DFT results

TiWS2Se2 [P-3m1], (0001) in-plane biaxial strain of +1% by optB88-vdW => near-Fermi-level density of states (DOS, window half-width ≈ 0.4 eV) 0.303 states/eV per atom
Sc4ZrTaCo6 [I4/mmm] by GGA-PBEsol => near-Fermi-level density of states (DOS, window half-width ≈ 0.4 eV) 0.757 states/eV per atom, degree of spin polarisation around EF 8.56 %, modulus of rigidity (Hill average) 59.39 GPa, E_VRH 155.4 GPa, C11 225.1 GPa, C12 105.8 GPa
Ta3PdSi3 [C2/m], on the lattice of Zr3PdSi3 by WC (remark: doubtful: the average over energy may be far from the value at the Fermi level itself, and can even change the other way) => near-Fermi-level density of states (DOS, window half-width ≈ 0.4 eV) 0.506 states/eV per atom
Pd2SbTe3 [P-3m1] by LDA => near-Fermi-level density of states (DOS, window half-width ≈ 0.4 eV) 0.488 states/eV per atom
Cu2HgPbS3Se [Cm] by GGA-PBEsol => near-Fermi-level density of states (DOS, window half-width ≈ 0.4 eV) 0.373 states/eV per atom
Au2InPd7Sn2 [Cm], at 10 GPa by r²SCAN => near-Fermi-level density of states (DOS, window half-width ≈ 0.4 eV) 0.369 states/eV per atom
ordered Ba0.5Sr1.5LaO3 [C2] by PBEsol+SOC => near-Fermi-level density of states (DOS, window half-width ≈ 0.4 eV) 0.258 states/eV per atom
BaSn6 [Cmcm] by LDA => near-Fermi-level density of states (DOS, window half-width ≈ 0.4 eV) 0.337 states/eV per atom
Ti6C3S2 [C2/m], +2% biaxial strain in the (100) plane, other dimensions held by r²SCAN => near-Fermi-level density of states (DOS, window half-width ≈ 0.4 eV) 0.514 states/eV per atom, strain energy 11.34 meV atom⁻¹, direction-averaged in-plane stress σip (positive for tension) 6.580 GPa
Zr3Ge4 [Cmcm] by rMS-RPBEl => near-Fermi-level density of states (DOS, window half-width ≈ 0.4 eV) 0.411 states/eV per atom
Fe2Co2Cu5Au3 [Cm] by HSE06 => near-Fermi-level density of states (DOS, window half-width ≈ 0.4 eV) 0.284 states/eV per atom, degree of spin polarisation around EF -21.64 %, maximum site-projected spin moment 3.265 Bohr magnetons
Pd2AlSn [P2_1/c], under uniaxial strain of -0.8% in the [001] direction by r²SCAN+D3(BJ)-ATM => near-Fermi-level density of states (DOS, window half-width ≈ 0.4 eV) 0.258 states/eV per atom, strain energy 0.408 meV atom⁻¹, tension-positive uniaxial stress -0.894 GPa